Relaxed structures from a DFT study of Mg on Al's site next to Zn on Al's site in AlN (P63mc)

They can include metastable forms, forms that only their symmetry keeps from distorting, and reference structures, such as a clean host or a free molecule. Many lattices were held, and may come from another functional. Learned potentials proposed many of the starting structures, and made any amorphous part.

A supercell with the defect (78 Al, 1 Mg, 80 N and 1 Zn atoms, charge -1, net moment 1 μB), relaxed in HSE06:
160
Lattice="-12.4285 0 0 6.2142 -5.3817 9.9579 -1.5536 13.4542 0" pbc="T T T"
Al -7.759 4.493 0.004
Al -12.422 7.167 0
Al -9.313 7.164 0.005
Al -6.214 7.177 0.001
Al -1.572 9.788 0.015
Al -4.664 9.867 -0.001
Al -6.226 12.562 0.004
Al -3.179 12.582 0.019
N -7.769 -0.898 1.901
N -4.665 -0.894 1.904
N -1.568 -0.891 1.915
N -9.321 1.797 1.901
N -6.217 1.792 1.897
N -3.112 1.797 1.901
N -0.005 1.802 1.903
N -10.875 4.484 1.899
N -7.764 4.488 1.906
N -4.663 4.482 1.897
N -1.557 4.486 1.9
N -9.316 7.169 1.906
N -6.214 7.175 1.901
N -3.11 7.169 1.898
N 0.002 7.17 1.901
N -1.557 9.85 1.912
N -10.873 9.858 1.901
N -7.768 9.867 1.897
N -4.661 9.867 1.9
N -10.89 -0.904 2.003
Al -10.88 0.891 2.487
Al -7.774 0.895 2.485
Al -4.664 0.899 2.49
Al -1.553 0.906 2.491
Al -9.321 3.587 2.489
Al -6.215 3.585 2.488
Al -3.108 3.59 2.489
Al 0 3.59 2.49
Al -10.872 6.276 2.491
Al -7.763 6.279 2.508
Al -4.662 6.275 2.49
Al -1.553 6.278 2.489
Al -9.321 8.968 2.488
Al -6.216 8.972 2.488
Al -3.114 8.963 2.493
Al 0.007 8.967 2.493
Al -10.886 11.66 2.488
Al -7.774 11.662 2.488
Al -4.67 11.661 2.495
Al -1.556 11.659 2.497
N -9.314 -1.798 4.398
N -6.214 -1.789 4.387
N -3.111 -1.788 4.389
N -0.017 -1.803 4.403
N -7.768 0.9 4.39
N -4.66 0.898 4.39
N -1.553 0.901 4.392
N 1.55 0.91 4.398
N -9.323 3.59 4.387
N -6.21 3.583 4.382
N -3.104 3.587 4.387
N 0 3.593 4.392
N -7.759 6.282 4.41
N -4.653 6.274 4.38
N -1.549 6.278 4.384
N 1.554 6.278 4.387
N -9.32 8.973 4.382
N -6.212 8.98 4.38
N -3.109 8.967 4.386
N 0.001 8.969 4.394
Al -7.768 -0.896 4.979
Al -4.662 -0.897 4.981
Al -1.557 -0.895 4.982
Al 1.549 -0.898 4.953
Al -9.323 1.796 4.981
Al -6.214 1.793 4.982
Al -3.107 1.795 4.98
Al 0 1.799 4.98
Al -7.764 4.476 4.991
Al -4.661 4.482 4.976
Al -1.554 4.487 4.98
Al 1.556 4.487 4.982
Al -9.324 7.182 4.992
Al -6.192 7.189 4.999
Al -3.102 7.174 4.978
Al 0.002 7.174 4.982
Al -7.769 9.869 4.975
Al -4.658 9.871 4.979
Al -1.557 9.862 4.984
Al 1.557 9.867 4.984
N -6.222 -3.576 6.865
N -3.081 -3.558 6.865
N 0.003 -3.589 6.882
N 3.099 -3.572 6.883
N -7.769 -0.892 6.879
N -4.657 -0.899 6.881
N -1.549 -0.886 6.88
N 1.547 -0.897 6.867
N -6.203 1.775 6.881
N -3.104 1.79 6.878
N -0.002 1.798 6.88
N 3.098 1.777 6.88
N -7.764 4.37 6.868
N -4.655 4.47 6.866
N -1.553 4.483 6.881
N 1.553 4.484 6.883
N -6.091 7.248 6.866
N -3.075 7.18 6.863
N -0.008 7.175 6.878
N 3.017 7.234 6.869
Zn -7.737 6.293 7.383
Al -6.216 -1.791 7.47
Al -3.098 -1.784 7.473
Al -0.001 -1.795 7.46
Al 3.101 -1.784 7.46
Al -7.768 0.9 7.466
Al -4.654 0.891 7.471
Al -1.551 0.901 7.47
Al 1.547 0.89 7.461
Al -6.205 3.576 7.471
Al -3.107 3.585 7.472
Al 0.001 3.59 7.47
Al 3.104 3.574 7.47
Al -4.623 6.274 7.469
Al -1.549 6.28 7.472
Al 1.546 6.284 7.471
Al -6.197 9.008 7.469
Al -3.108 8.967 7.464
Al 0.002 8.969 7.466
Al 3.104 8.984 7.471
N -4.662 -4.332 9.324
N -4.537 6.201 9.323
N -1.555 -4.485 9.368
N 1.553 -4.481 9.371
N 4.653 -4.469 9.377
N -6.23 -1.764 9.369
N -3.09 -1.764 9.372
N -0.001 -1.795 9.366
N 3.102 -1.784 9.365
N -4.655 0.894 9.371
N -1.545 0.898 9.37
N 1.544 0.887 9.365
N 4.657 0.903 9.37
N -6.208 3.574 9.375
N -3.092 3.559 9.371
N 0 3.586 9.371
N 3.083 3.555 9.371
N -1.534 6.276 9.371
N 1.522 6.278 9.372
N 4.517 6.195 9.488
Al -3.112 -3.566 9.949
Mg -6.174 7.202 9.896
Al -3.1 7.16 9.949
Al -6.208 -3.565 9.952
Al -0.007 -3.59 9.953
Al 3.101 -3.576 9.956
Al -4.66 -0.899 9.955
Al 1.547 -0.901 9.955
Al 4.654 -0.888 9.956
Al 3.094 1.775 9.956
Al -4.641 4.478 9.951
Al -1.555 4.483 9.954
